First-principles data

- loss of one Cl atom from adsorbed RhCl(CO)₂ to the Rh(111) surface, leaving Rh(CO)₂* and Cl*, at a zinc precoverage of 15.9 atoms per nm², periodic surface cell of 1.01 square nanometres: harmonic transition-state theory on optB88-vdW//rev-vdW-DF2 (remark: the same calculation in rev-vdW-DF2 missed its lab check on clean surfaces' barriers; may be too fast, as any rise to the separated fragments isn't counted) log10 of the reactive sticking probability at 300 °C 0.0
- Si₂N₂O, knocked-on silicon atom, sinoite structure, c < b < a, PKA with 3 N and 1 O nearest neighbours, 200 atoms at 0 K, launch direction [0.15 0.22 -1] lying 48° from the nearest bond, closest pass 0.8 Å to the N atom 3.1 Å ahead, a single trajectory at a recoil energy of 61.6 eV: r2SCAN molecular dynamics primary knock-on atom (PKA) kinetic energy Ek at a simulation time of 37.16 fs 3.63 eV, primary knock-on atom (PKA) kinetic energy Ek at a simulation time of 54.68 fs 0.49 eV, primary knock-on atom (PKA) kinetic energy Ek at a simulation time of 83.12 fs 1.16 eV, primary knock-on atom (PKA) kinetic energy Ek at a simulation time of 123.6 fs 1.57 eV, primary knock-on atom (PKA) kinetic energy Ek at a simulation time of 183.64 fs 0.33 eV, primary knock-on atom (PKA) kinetic energy Ek at a simulation time of 275.7 fs 0.09 eV
- a shorted capacitor of polar (Pca21) Hf0.5Zr0.5O2 (001) between W(110) electrodes, 8 cation planes thick, ordered alloy, bcc W strained to fit the film, abrupt single-domain model, polarization counted from cubic fluorite, with Ta in place of the metal of the electrode's first plane at its top interface, at the bottom electrode: RPBE on r2SCAN+rVV10 geometries (remark: the same calculation in r2SCAN+rVV10 missed its lab check; includes any change in the interface's bonding) ferroelectric modulation of the electron barrier height (polarisation away from minus towards the electrode) -0.48 eV
- gaseous GaF3(thf), name: trifluoro(tetrahydrofuran)gallium: binary-encounter-Bethe (BEB) theory on G0W0 levels//ωB97X-D3(BJ) (remark: not checked against measurements) total electron-impact ionization cross section at 15 eV 0.619 Å², total electron-impact ionization cross section at 20 eV 3.69 Å², total electron-impact ionization cross section at 30 eV 9.21 Å², total electron-impact ionization cross section at 50 eV 14.8 Å², total electron-impact ionization cross section at 70 eV 16.8 Å², total electron-impact ionization cross section at 100 eV 17.4 Å²